Simulation summary

crystal & symmetry & method & shear modulus [GPa] & Young's modulus [GPa] \\
\hline
KIr2ZnGe2 & P4/nmm, no. 129 & r²SCAN+rVV10 & 21 & 49 \\